Simulation summary

crystal & system & functional & remark & activation barrier from the adsorbed reactant [eV] \\
\hline
the reaction cyclo[C(C(CH3)2)CH(O)CHC(CH2)CHCH]* → cyclo[C(C(CH2)(CH3))CH(O)CHC(CH2)CHCH]* + H* on Ru(0001) & - & r2SCAN+rVV10//rev-vdW-DF2 & the same calculation in rev-vdW-DF2 missed its lab check; the top lies below the separated reactants or products & -0.09 \\
H-transfer step from adsorbed SiH$_2$OH to the Mo(321) surface, SiH$_2$OH* → SiHOH* + H* & - & r2SCAN+rVV10//rev-vdW-DF2 & the same calculation in rev-vdW-DF2 missed its lab check & 0.07 \\
dissociation of adsorbed cyclo[CH(SiI$_3$)CHCHCHCH] into adsorbed Cp and SiI$_3$ on the Si-terminated C49-TiSi$_2$(021) surface (lattice parameters a < c < b) & - & RPBE//rev-vdW-DF2 & the reactant is unbound in this method, so this means little & 1.05 \\
PO_ads → O_ads + P_ads on the (111) surface of rhodium & - & optB88-vdW//rev-vdW-DF2 & the same calculation in rev-vdW-DF2 missed its lab check & 1.34 \\
reaction Ir(EtCp)(chd)* → Ir(cyclo[C(CHCH3)CHCHCHCH])(chd)* + H* on Ir(111) & chd: 1,3-cyclohexadiene & RPBE//rev-vdW-DF2 & the reactant is unbound in this method, so this means little & 0.77 \\